Simulation summary

HSE06 hybrid DFT gives an In atom (bonded to 5 O at 2.05 to 2.25 Å; 2.4 Å from the defect's centre; 4.4 Å into the amorphous In3GaZn2O8 from the interface) at interstitial H (charge +1; 6.2 Å into the amorphous In3GaZn2O8 from the interface) in a stack of amorphous HfO2 on amorphous In3GaZn2O8 (remark: one small model of the interface) an intrinsic-atomic-orbital (IAO) charge of In (ground state) of 1.22 e. r2SCAN meta-GGA gives a N-for-O substitution in cubic Y2O3 [Ia-3, #206] (net magnetization 1 μB (q = +2), 0 μB (q = +1)) (remark: one charge is never the lowest (negative U); the spin is unsure; this method missed its lab check) a transition level above valence band (+2/+1) of 1.23 eV and a transition level below conduction band (+2/+1) of 3.44 eV. BEEF-vdW on rev-vdW-DF2 geometries predicts that an ordered monolayer of the alcohol C12H26O (R-OH → RO* + H*, R = dodecyl, H* on a surface anion) on bare RuO2(110) (3.4 molecules per nm², 2 per cell) (remark: this kind of calculation missed its lab check; r2SCAN+rVV10's magnetism here may be an artefact; such changes were mostly too negative; without spin, though the layer may be magnetic) has a change in work function on coating of -0.58 eV. HISS gives Cl on O's site in amorphous Ga-Zn oxide (Ga:Zn = 1:1) (at an O site originally bonded to Ga at 1.83 Å, Ga at 1.84 Å, Zn at 1.98 Å) (remark: a learned potential made the glass; not checked against measurements; one site in one model; one of its charges may have a lower form; the ion has left its site, so it's more like an interstitial near a neutral vacancy; includes a lasting rearrangement of the glass) a transition level below conduction band (+1/-1) of 0.35 eV. HSE06 hybrid DFT predicts that a Ba-for-Hf substitution neighboring a Nb-for-Hf substitution in m-HfO2 (charge 0, spin 1/2, about C1 symmetry, nucleus: Hf with 7 O at 2.00 to 2.77 Å, 2.77 Å from the atom with the most spin) (remark: this charge is never the stable one; the isotropic part lacks core polarization) has a principal ¹⁷⁷Hf hyperfine value (smallest in size) of -14.2 MHz, a principal ¹⁷⁷Hf hyperfine value (middle in size) of -15.1 MHz and a principal ¹⁷⁷Hf hyperfine value (largest in size) of -15.4 MHz. r2SCAN meta-GGA gives ZnSe [F-43m] (in shear on (111) along [11-2], other stresses relaxed) a distance between the Zn-Se neighbours that the load stretches most (at 0% shear strain) of 2.454 Å, a distance between the Zn-Se neighbours that the load stretches most (at 1.4% shear strain) of 2.454 Å, a distance between the Zn-Se neighbours that the load stretches most (at 3.5% shear strain) of 2.456 Å, a distance between the Zn-Se neighbours that the load stretches most (at 7% shear strain) of 2.458 Å, a distance between the Zn-Se neighbours that the load stretches most (at 10.5% shear strain) of 2.462 Å and a distance between the Zn-Se neighbours that the load stretches most (at 14% shear strain) of 2.468 Å. RPBE//rev-vdW-DF2 gives *PH2 → *PH + *H over Pt(111) (remark: not checked against measurements) a reaction energy (each species adsorbed separately) of -0.57 eV. DD-r2SCAN predicts that a Sb-for-La substitution in hexagonal La2O3 (total spin moment of 0 μB in the +2 charge state and 1 μB in the +1 charge state, with a metastable structure in the +2 charge state) (remark: one charge is never the lowest (negative U); such values missed their lab check) has a vertical emission energy if radiative (electron capture at charge +2) of 1.94 eV and a vertical photoionization energy (electron release from charge +1) of 5.12 eV. TASK on r2SCAN geometries predicts that R3m-structured InGaZnO4 with 4.9×10²⁰ Sb atoms per cubic centimeter in place of 4% of its Zn atoms (host crystal with unmixed Ga and Zn layers at its undoped r2SCAN lattice constants, regularly spaced neutral dopants on sites with mirror symmetry only, without spin-orbit effects) (remark: not checked against measurements) has a shift on doping of the lowest level into which the conduction band edge splits of -1.427 eV, a spectral weight of the lowest level into which the conduction band edge splits of 14 %, a shift on doping of the second-lowest level into which the conduction band edge splits of 0.132 eV and a spectral weight of the second-lowest level into which the conduction band edge splits of 86 %. optB88-vdW//rev-vdW-DF2 gives the reaction Al(N(CH3)2)2(CH3)* → Al(N(CH3)2)(CH3)* + N(CH3)2* on Al-terminated Al3Ti(110) precovered with 8.6 C per nm² (surface cell area 1.4 nm²) (remark: this method puts whole depositions too far uphill; the surface itself rearranges; the layer rearranges into a lower form than its reference; the layer has a lower arrangement that the search missed; may include a further rebuilding of the surface) a reaction energy (each species adsorbed separately) of 0.07 eV. DFT-LDA gives a bilayer of H-MoSTe (S-Mo-Te from the bottom) on H-MoSTe (Te-Mo-S from the bottom) in AbA CbC stacking (registry given bottom first, anions in caps) (remark: not checked against measurements; rough, as the gap is nearly or fully closed) a valence band maximum relative to the vacuum above of -3.560 eV and a conduction band minimum relative to the vacuum above of -3.661 eV. DD-RSH-CAM predicts that a P-for-Cd substitution in Mg3CdTe4 [P-43m, #215] (chemically ordered alloy) (remark: a charge may not be stable) has a highest stable charge of 3 e.